Calculated properties

Formula	System	Functional	Remark	E_pot relative to the resting slab plus the isolated projectile [eV]
Si(100)-(2×1), with one OH and one H on each dimer, and every OH on the same side of the row	one impact of a neutral 25 eV Ar atom, incident along the normal, aimed at a point 0.1 Å from the highest Si atom, on a line that passes 0.97 Å from H 2.0 Å above the top and 0.73 Å from O 1.5 Å above the top, slab at 0 K, at the moment of the greatest force on the projectile	PBEsol on r2SCAN geometries	not checked against measurements; one trajectory, not a mean	6.69
rearranged amorphous Si3N4 with NH2 and NH groups	one impact of a neutral 50 eV Ar atom, polar angle 55° from the surface normal, flight line 1.34 Å from H 2.4 Å down from the top and 1.36 Å from N 3.0 Å down from the top, slab temperature 0 K, taken at the force maximum on the projectile	PBEsol on r2SCAN geometries	not checked against measurements; one trajectory, not a mean; a learned potential made the glass	20.95
bare monoclinic HfO2(-111)	one impact of a neutral 50 eV Ne atom, incident along the normal, on a line that passes 0.80 Å from O 1.2 Å below the top and 1.59 Å from Hf 1.2 Å below the top, slab at 0 K, at the moment of the greatest force on the projectile	DFT (r2SCAN)	not checked against measurements; one trajectory, not a mean	17.70